At the r2SCAN+rVV10 level, coherently strained Ta on Pt(111) (3 atomic layers thick) (remark: the slab's magnetism may be an artefact) shows a work function of 5.36 eV, a minimum first-layer–substrate Pt distance of 2.74 angstrom, an atoms-in-molecules (AIM) charge per atom of the first layer of 0.50 e, a magnitude of the Hirshfeld spin moment per top-layer atom of 0.00 μ_B and a surface-layer d-band centre with respect to the Fermi level of 1.11 eV.